DFT results

* V3Al [Pm-3n], Cr substituting for Al, 1 in 8: BEEF-vdW average DOS within approximately ±0.4 eV of the Fermi level 1.381 states/eV per atom, net spin magnetisation per cell 0.004 Bohr magnetons, highest spin magnetic moment among all atomic sites 0.001 Bohr magnetons
* Hf3In5 [Cmmm]: HSE atomic volume 21.8 A^3/atom
* TaWMo2Ru2Pt2 [Cmmm, orthorhombic]: r²SCAN+SOC average DOS within approximately ±0.4 eV of the Fermi level 0.621 states/eV per atom
* Ba2Ca4Bi3F2 [I4/mmm], neutral H interstitial, 33-atom cell, from the pure elements: r²SCAN defect formation enthalpy ΔHf -1.12 eV
* zircon-type ScVO4 [I4_1/amd, tetragonal], Ga(V), 1/8 substitution: r²SCAN net spin magnetisation per cell 2 Bohr magnetons, highest spin magnetic moment among all atomic sites 0.357 Bohr magnetons
* (100) CoSn4 surface [P4/nbm, tetragonal], thickness t = 12.4 Å: r²SCAN+rVV10 (remark: doubtful) average DOS within approximately ±0.2 eV of the Fermi level 0.474 states/eV per atom
* Ca5Ir3O12 [P-62m], Hf substituting for Ir, 1 in 6: PET-OMAD-S (machine-learned potential) substitution energy -7.33 eV
* RbBaBr3 [Pmmn, orthorhombic]: PBEsol+D3(BJ) incompressibility 20 GPa
* Zr2TiSe6 [P-31m, trigonal]: vdW-DF-cx (remark: doubtful: it includes the strain energy of another functional's geometry) formation energy per atom -1.34 eV atom⁻¹
* Ti3V2Al [Cmmm, orthorhombic]: vdW-DF2 formation energy per atom -0.09 eV atom⁻¹
* MgMoN2 [P63/mmc], Be substituting for Mg, 1 in 8: DD-RSH-CAM calculated largest gap near EF 1.189 eV, calculated HOMO-LUMO gap 1.189 eV
* Ba6Sr2Pd [Fm-3m, cubic]: r²SCAN formation energy per atom -0.16 eV atom⁻¹